Calculated properties

| formula | case | theory | remark | mean energy of the minority-spin Nb d level in the conduction band (above the valence band edge) [eV] | bottom of the minority-spin Nb d level in the conduction band (above the valence band edge) [eV] | top of the minority-spin Nb d level in the conduction band (above the valence band edge) [eV] | filling of the minority-spin Nb d level in the conduction band [%] | share on Nb of the minority-spin Nb d level in the conduction band [%] |
|---|---|---|---|---|---|---|---|---|
| Pmc2₁ MgZnO2 with an Nb-for-Mg substitution level of 3.12% (6.6×10²⁰ cm⁻³) | periodically doped ordered alloy, neutral impurities, r2SCAN cell parameters from before doping, excluding SOC | LAK on r2SCAN geometries | not checked against measurements | 5.64 | 5.36 | 6.03 | 0.0 | 57 |